First-principles data

[r²SCAN+rVV10//rev-vdW-DF2] elementary step cyclo[C(CH2CH2)CH(O)CHCHCHCH]* → cyclo[C(CHCH2)CH(O)CHCHCHCH]* + H* on the Ru(10-15) surface (remark: the same calculation in rev-vdW-DF2 missed its lab check): barrier height from the adsorbed reactant to the transition state = 0.33 eV
[rev-vdW-DF2] the reaction MoH2(cyclo[C(CH2CH2)CHCHCHCH])(EtCp)* → MoH2(EtCp)* + cyclo[C(CH2CH2)CHCHCHCH]* on Mo(110) (remark: this method missed its lab check): barrier height from the adsorbed reactant to the transition state = 0.31 eV